Computed values

Task: estimate the hybrid DFT (HSE06) result for an O vacancy with added 2 H near the interface of HfO2/SiO2 on Si(001) (d = 0.1 Å from interface 1 (upper Si(001)/a-SiO2 interface) into amorphous SiO2) (remark: one site in one model; not checked against measurements).
Answer: binding energy (positive if bound) relative to 2 separate atoms of interstitial H 6.5 Å into the Si (Fermi level at the VBM of Si) 1.75 eV, binding energy (positive if bound) relative to 2 separate atoms of interstitial H 6.5 Å into the Si (Fermi level at mid-gap of Si) 2.88 eV and binding energy (positive if bound) relative to 2 separate atoms of interstitial H 6.5 Å into the Si (Fermi level at the CBM of Si) 2.65 eV